Calculated properties

Tetraisopropoxohafnium adsorbed on a full inhibitor layer of bis(dimethylamino)dimethylsilane (bound by SiMe2(NMe2)2 + H* → SiC4H12N* + C2H7N; 2.1 per nm²) on amorphous SiO2 film surface with an areal OH density of 4.1/nm² (supercell area of 1.45 nm²) was studied in transition-state theory on optB88-vdW//r2SCAN+rVV10 (remark: not checked against measurements; one patch of a glass that a learned potential made; the slab has a lower form; with estimated vibrations), where its Arrhenius activation energy of molecular desorption at 250 °C equals 1.23 eV, its log10 of the rate coefficient for molecular desorption in s⁻¹ at 150 °C equals 7.2, its log10 of the rate coefficient for molecular desorption in s⁻¹ at 250 °C equals 10.0 and its log10 of the rate coefficient for molecular desorption in s⁻¹ at 350 °C equals 11.9.
An O atom (bonded to 1 In, 1 Ga and 1 Zn; 3.53 Å from the defect) at interstitial H (charge -1; as a hydroxyl; nearest metals In at 2.6 Å, Zn at 2.6 Å, Ga at 2.7 Å, Ga at 2.8 Å and In at 3.0 Å) in InGaZnO4 with an amorphous structure was studied in HSE06 on r2SCAN geometries (remark: such values missed their lab check; a learned potential made the glass; metals trap two of the electrons, and in HSE06 such forms are almost never as stable as charge +1; includes a lasting rearrangement of the glass), where its ¹⁷O quadrupolar coupling constant C_Q equals 6.03 MHz.